Computed values

DFT-PBE run on cubic Laves phase CaRh2, at 5 GPa finished: density of states N(E) averaged over approximately EF ± 0.2 eV = 1.044 states/eV per atom
DFT-r2SCAN run on ScTaO4 (scandium tantalate) (Cmmm) finished: ΔHf = -3.5 eV per atom
PET-OMat-S+D3(BJ) (machine-learned potential) run on Zn2SeTe (R3m) finished: bulk modulus B = 53 GPa
DFT-PBEsol run on Ta2Nb2MoC5 (Imm2) (remark: doubtful: it includes the strain energy of another functional's geometry) finished: ΔHf = -0.5 eV per atom